Calculated properties

r2SCAN+rVV10 run on amorphous IZO (In:Zn = 87:13) (remark: a learned potential made the glass) finished: harmonic phonon specific heat at 500 K = 0.423 kJ/(kg K), harmonic phonon specific heat at 600 K = 0.434 kJ/(kg K)
r2SCAN+rVV10 run on amorphous Al₂₇.₄Hf₅.₁Si₃.₅La₃.₁O₅₆.₆N₄.₃ (remark: a learned potential made the glass) finished: harmonic phonon specific heat at 500 K = 0.670 kJ/(kg K), harmonic phonon specific heat at 600 K = 0.704 kJ/(kg K)
r2SCAN+rVV10 run on amorphous B₂C₃ (density 2.356 g/cm³) (remark: a learned potential made the glass) finished: harmonic phonon specific heat at 100 K = 0.147 kJ/(kg K), harmonic phonon specific heat at 150 K = 0.329 kJ/(kg K), harmonic phonon specific heat at 200 K = 0.536 kJ/(kg K), harmonic phonon specific heat at 250 K = 0.740 kJ/(kg K), harmonic phonon specific heat at room temperature = 0.929 kJ/(kg K), harmonic phonon specific heat at 400 K = 1.24 kJ/(kg K)
r2SCAN+rVV10 run on amorphous germanium-antimony-selenium (43 at.% Ge, 25 at.% Sb and 32 at.% Se) (remark: a learned potential made the glass) finished: harmonic phonon specific heat at 100 K = 0.204 kJ/(kg K), harmonic phonon specific heat at 150 K = 0.242 kJ/(kg K), harmonic phonon specific heat at 200 K = 0.259 kJ/(kg K), harmonic phonon specific heat at 250 K = 0.269 kJ/(kg K), harmonic phonon specific heat at room temperature = 0.274 kJ/(kg K), harmonic phonon specific heat at 400 K = 0.279 kJ/(kg K)
r2SCAN+rVV10 run on amorphous antimony-selenium-sulfur (30 at.% Sb, 41 at.% Se and 29 at.% S) (remark: a learned potential made the glass) finished: harmonic phonon specific heat at 100 K = 0.220 kJ/(kg K), harmonic phonon specific heat at 150 K = 0.262 kJ/(kg K), harmonic phonon specific heat at 200 K = 0.283 kJ/(kg K), harmonic phonon specific heat at 250 K = 0.294 kJ/(kg K), harmonic phonon specific heat at room temperature = 0.301 kJ/(kg K), harmonic phonon specific heat at 400 K = 0.309 kJ/(kg K)
r2SCAN+rVV10 run on amorphous Si-Mg-O (cation ratio Si:Mg = 75:25) (remark: a learned potential made the glass) finished: harmonic phonon specific heat at 500 K = 0.994 kJ/(kg K), harmonic phonon specific heat at 600 K = 1.05 kJ/(kg K)
r2SCAN+rVV10 run on amorphous La39Hf32Al29 oxide (remark: a learned potential made the glass) finished: harmonic phonon specific heat at 100 K = 0.151 kJ/(kg K), harmonic phonon specific heat at 150 K = 0.222 kJ/(kg K), harmonic phonon specific heat at 200 K = 0.276 kJ/(kg K), harmonic phonon specific heat at 250 K = 0.317 kJ/(kg K), harmonic phonon specific heat at room temperature = 0.347 kJ/(kg K), harmonic phonon specific heat at 400 K = 0.385 kJ/(kg K)
r2SCAN meta-GGA run on iron-boron-phosphorus glass (79 at.% Fe, 13 at.% B and 8 at.% P) (remark: a learned potential made the glass) finished: harmonic phonon specific heat at 500 K = 0.491 kJ/(kg K), harmonic phonon specific heat at 600 K = 0.499 kJ/(kg K)